Computed values

r²SCAN gives the hafnium niobium titanium nitride Hf3NbTi2N6 in C2/m a crystal density of 10.37 g/cc, an avg. NN distance r_NN of 2.179 angstrom, a lattice constant a of 9.870 angstrom, a lattice constant b of 4.426 angstrom, a unit cell dimension c of 6.249 angstrom and a cell angle beta (conventional cell) of 108.5 °.
rVV10 gives SbBN2 in Cm a crystal density of 5.059 g/cc, an avg. NN distance r_NN of 1.733 angstrom, a lattice constant a of 31.61 angstrom, a lattice constant b of 2.881 angstrom, a unit cell dimension c of 4.650 angstrom and a cell angle beta (conventional cell) of 95.20 °.